First-principles data

Task: estimate the r²SCAN+rVV10 result for NbPt2SeS2Te3 in Cm.
Answer: heat of formation -0.5 eV per atom